Simulation summary

At the r²SCAN level, a-InGaZnO (In:Ga:Zn = 1:1:2) with one O atom replaced by N (charge +1, as N bonded to an O, with O bonded to Zn at 2.03 Å, In at 2.46 Å, and N bonded to Ga at 1.92 Å, Ga at 1.95 Å, Zn at 2.17 Å) (remark: a learned potential made the glass) shows an O–N bond length of 1.536 Å, a harmonic frequency of the defect's highest localized mode with the host clamped of 726 cm-1, a q_Bader of that O of -0.87 e and a q_Bader of that N of -0.92 e.
According to r²SCAN, N occupying the oxygen site in a-InGaZnO4 (charge +1, as N bonded to an O, with O bonded to Ga at 1.89 Å, In at 2.20 Å, and N bonded to Zn at 1.95 Å, In at 2.13 Å) (remark: a learned potential made the glass; the holes would rather be in the valence band) has an O–N bond length of 1.557 Å, a harmonic frequency of the defect's highest localized mode with the host clamped of 681 cm-1, a q_Bader of that O of -0.93 e and a q_Bader of that N of -0.86 e.
According to r²SCAN, nitrogen substituting for oxygen in amorphous indium gallium oxide with In:Ga = 1:2 (charge +1, as N bonded to an O, with O bonded to Ga at 2.13 Å, In at 2.21 Å, and N bonded to Ga at 1.92 Å, Ga at 1.97 Å, Ga at 2.09 Å) (remark: a learned potential made the glass) has an O–N bond length of 1.540 Å, a harmonic frequency of the defect's highest localized mode with the host clamped of 750 cm-1, a q_Bader of that O of -0.87 e and a q_Bader of that N of -0.97 e.
According to r²SCAN, nitrogen substituting for oxygen in amorphous gallium zinc oxide with Ga:Zn = 1:2 (charge +1, as N bonded to an O, with O bonded to Ga at 1.94 Å, Zn at 2.03 Å, Zn at 2.47 Å, and N bonded to Ga at 1.86 Å, Zn at 1.88 Å, Zn at 2.05 Å) (remark: a learned potential made the glass) has an O–N bond length of 1.503 Å, a harmonic frequency of the defect's highest localized mode with the host clamped of 836 cm-1, a q_Bader of that O of -0.90 e and a q_Bader of that N of -0.89 e.
At the r²SCAN level, a-InGaZnO (In:Ga:Zn = 2:3:1) with one O atom replaced by N (charge +1, as N bonded to an O, with O bonded to Zn at 2.03 Å, In at 2.24 Å, In at 2.40 Å, and N bonded to Ga at 1.94 Å, In at 2.15 Å, In at 2.29 Å) (remark: a learned potential made the glass) shows an O–N bond length of 1.573 Å, a harmonic frequency of the defect's highest localized mode with the host clamped of 706 cm-1, a q_Bader of that O of -0.91 e and a q_Bader of that N of -0.93 e.
According to r²SCAN, nitrogen substituting for oxygen in amorphous gallium zinc oxide with Ga:Zn = 2:1 (charge +1, as N bonded to an O, with O bonded to Ga at 1.87 Å, and N bonded to Ga at 1.94 Å, Ga at 1.96 Å, Zn at 1.96 Å) (remark: a learned potential made the glass) has an O–N bond length of 1.506 Å, a harmonic frequency of the defect's highest localized mode with the host clamped of 833 cm-1, a q_Bader of that O of -0.87 e and a q_Bader of that N of -0.93 e.
At the r²SCAN level, N on O's site in amorphous In-Ga oxide (In:Ga = 2:1) (charge +1, as N bonded to an O, with O bonded to Ga at 1.91 Å, Ga at 2.11 Å, In at 2.44 Å, and N bonded to Ga at 1.96 Å, In at 2.19 Å, In at 2.27 Å) (remark: a learned potential made the glass) shows an O–N bond length of 1.551 Å, a harmonic frequency of the defect's highest localized mode with the host clamped of 764 cm-1, a q_Bader of that O of -0.95 e and a q_Bader of that N of -0.89 e.
According to r²SCAN, a-InGaZnO (In:Ga:Zn = 2:1:3) with one O atom replaced by N (charge +1, as N bonded to an O, with O bonded to Zn at 2.09 Å, In at 2.21 Å, and N bonded to Zn at 2.03 Å, In at 2.14 Å, In at 2.27 Å, Zn at 2.45 Å) (remark: a learned potential made the glass) has an O–N bond length of 1.500 Å, a harmonic frequency of the defect's highest localized mode with the host clamped of 806 cm-1, a q_Bader of that O of -0.86 e and a q_Bader of that N of -0.90 e.
At the r²SCAN level, a-InGaZnO (In:Ga:Zn = 10:1:1) with one O atom replaced by N (charge +1, as N bonded to an O, with O bonded to Ga at 1.96 Å, In at 2.19 Å, and N bonded to Ga at 1.90 Å, Zn at 2.01 Å, In at 2.17 Å) (remark: a learned potential made the glass) shows an O–N bond length of 1.584 Å, a harmonic frequency of the defect's highest localized mode with the host clamped of 773 cm-1, a q_Bader of that O of -0.90 e and a q_Bader of that N of -0.96 e.
According to r²SCAN, nitrogen substituting for oxygen in amorphous gallium zinc oxide with Ga:Zn = 1:5 (charge +1, as N bonded to an O, with O bonded to Zn at 1.93 Å, Zn at 2.03 Å, and N bonded to Zn at 1.93 Å, Zn at 1.94 Å, Zn at 2.01 Å) (remark: a learned potential made the glass; the holes would rather be in the valence band) has an O–N bond length of 1.527 Å, a harmonic frequency of the defect's highest localized mode with the host clamped of 775 cm-1, a q_Bader of that O of -0.89 e and a q_Bader of that N of -0.88 e.
At the r²SCAN level, N on O's site in amorphous Ga-Zn oxide (Ga:Zn = 1:1) (charge +1, as N bonded to an O, with O bonded to Ga at 1.93 Å, Ga at 1.95 Å, Zn at 2.49 Å, and N bonded to Ga at 1.90 Å, Zn at 1.97 Å, Zn at 2.07 Å) (remark: a learned potential made the glass) shows an O–N bond length of 1.530 Å, a harmonic frequency of the defect's highest localized mode with the host clamped of 778 cm-1, a q_Bader of that O of -0.93 e and a q_Bader of that N of -0.90 e.
According to r²SCAN, a-InGaZnO (In:Ga:Zn = 5:1:6) with one O atom replaced by N (charge +1, as N bonded to an O, with O bonded to Zn at 1.99 Å, In at 2.35 Å, and N bonded to Ga at 1.94 Å, In at 2.11 Å, In at 2.24 Å) (remark: a learned potential made the glass) has an O–N bond length of 1.518 Å, a harmonic frequency of the defect's highest localized mode with the host clamped of 775 cm-1, a q_Bader of that O of -0.88 e and a q_Bader of that N of -0.91 e.
At the r²SCAN level, N on O's site in amorphous In-Ga-Zn oxide (In:Ga:Zn = 2:1:1) (charge +1, as N bonded to an O, with O bonded to In at 2.17 Å, In at 2.23 Å, and N bonded to Zn at 1.87 Å, Zn at 1.88 Å, In at 2.14 Å) (remark: a learned potential made the glass) shows an O–N bond length of 1.489 Å, a harmonic frequency of the defect's highest localized mode with the host clamped of 831 cm-1, a q_Bader of that O of -0.86 e and a q_Bader of that N of -0.85 e.
According to r²SCAN, nitrogen substituting for oxygen in amorphous indium gallium oxide with In:Ga = 1:1 (charge +1, as N bonded to an O, with O bonded to Ga at 2.02 Å, In at 2.15 Å, In at 2.40 Å, and N bonded to Ga at 1.88 Å, In at 2.17 Å, In at 2.25 Å) (remark: a learned potential made the glass) has an O–N bond length of 1.486 Å, a harmonic frequency of the defect's highest localized mode with the host clamped of 867 cm-1, a q_Bader of that O of -0.91 e and a q_Bader of that N of -0.88 e.
According to r²SCAN, nitrogen substituting for oxygen in amorphous indium zinc oxide with In:Zn = 1:1 (charge +1, as N bonded to an O, with O bonded to Zn at 2.03 Å, Zn at 2.11 Å, In at 2.17 Å, Zn at 2.34 Å, and N bonded to Zn at 2.14 Å, In at 2.16 Å, In at 2.20 Å) (remark: a learned potential made the glass; in a larger cell the conduction band may take its electrons) has an O–N bond length of 1.542 Å, a harmonic frequency of the defect's highest localized mode with the host clamped of 788 cm-1, a q_Bader of that O of -0.93 e and a q_Bader of that N of -0.94 e.